Computed values

Compound  Symmetry  Method  Remark  Harmonic mean of the directional hole effective masses [m_0]  Highest Γ-point phonon frequency of the simulation cell [cm⁻¹]  Maximum atom-resolved spin moment [μ_B]
LiFeBr$_{4}$  Cmmm  r²SCAN  doubtful: it relaxed to a cell whose proportions differ from the given one's by over 8%  1.259  328.8  3.963